ordered Hf0.5Zr0.5O2 (Pc), Sc–Ti defect pair (Sc_Hf–Ti_Hf), polar orthorhombic phase, Hf and Zr in alternate (001) planes, charge 0, spin 1/2, about C1 symmetry, nucleus: O with 1 Hf at 2.02 Å, 1 Zr at 2.13 Å and 1 Sc at 2.16 Å, 2.71 Å from the atom with the most spin by DD-PBE0 on HSE06 geometries (remark: a lower, rearranged state exists) → isotropic hyperfine parameter a for ¹⁷O -6.35 MHz, electron–nuclear dipolar coupling constant T for ¹⁷O (A∥ = A_iso + 2T) -6.91 MHz, spin density integrated over the atom's Voronoi cell 0.039 electrons
amorphous SiO2 with 4.1 OH per nm², band of the O-H stretch of hydrogen-bonded OH bonded to Hf (one mode per cell) at the reacting site before the step O-H* + O-Hf(OH)3* → (O)2Hf(OH)2* + H2O (earlier: HfCl4 binds at O-H and loses Cl as HCl, then H2O replaces the grafted group's Cl with OH, releasing HCl (three times)), 1.5 nm² cell by r²SCAN+rVV10 (remark: not checked against measurements; one small patch, and a learned potential made the glass) → infrared band strength per cell for out-of-plane polarisation 64 km/mol
surface decomposition of PF3* to PF2* + F* on the Al termination of Ni2Al3(10-11) by r²SCAN+rVV10//rev-vdW-DF2 (remark: not checked against measurements; an adsorbate has partly split) → ΔE_rxn (species adsorbed separately) -0.87 eV
gas-phase ligand exchange Mo((CH3)3CN)2Cl2 + AlH3 → MoH((CH3)3CN)2Cl + AlH2Cl by ωB97X-D3(BJ) → distance between the Mo and Cl atoms of the reacting bond in the first reactant 2.29 Å, Mayer bond order (MBO) of the reactive Mo–Cl bond in the first reactant 0.93, Hirshfeld charge q_Mo in reactant 1 0.70 e, Al–H bond length (reacting bond, second reactant) 1.59 Å, Mayer bond index for the Al-H bond that reacts in the second reactant 0.95, q(Al) (Hirshfeld, second reactant) 0.49 e